Simulation summary

amorphous sp²-bonded BN, reaction B-N + HCl → B-Cl + H-N of one molecule with one B-N bond, at one 1.45 Å bond picked for a low transition state, with the attacked B bonded to 3 N, and the leaving N to 3 B at angles of 112° and 115° to the bond, with the molecule beside it, before it reacts; r²SCAN+rVV10 (remark: the glass is a bond-switching model); distance from the attacked B to the leaving N 1.47 Å; distance from the attacked B to the molecule's Cl 3.30 Å; distance from the molecule's Cl to the transferred H 1.34 Å; distance from the leaving N to the transferred H 1.81 Å